First-principles data

Crystal, Symmetry, Theory, Remark, E_f [eV/atom], expt.
monoclinic Ti10PdPt, No. 12, HSE06, -, -0.27, -
SrRuNiSi2, I-4m2, MACE-MPA-0 (machine-learned potential), -, -0.61, -
cubic Ta3Al2C, No. 213, SCAN, doubtful: it includes the strain energy of another functional's geometry, -0.48, -
cubic Ti6Ir7Al16, No. 225, PET-MAD-S 1.6 (machine-learned potential), -, -0.85, -
monoclinic Ag4Cu2AsPSe8, No. 5, LDA, doubtful: it includes the strain energy of another functional's geometry, -0.03, -
tetragonal ditungsten boride, No. 140, SevenNet-0 (machine-learned potential), -, -0.40, formation enthalpy -87 kJ/mol (single crystal)
monoclinic ZnCd3SSeTe2, No. 6, SevenNet-l3i5 (machine-learned potential), -, -0.53, -
Pb3Hg3SeTe2S3, Cm, MS0, doubtful: it includes the strain energy of another functional's geometry, -0.19, -